Computed values

Q: What does r2SCAN give for Sn4Au4LaSr (space group P4/nmm, no. 129) (superlattice with 2/2 periodicity)?
A: The volume is 24.9 Å³/atom.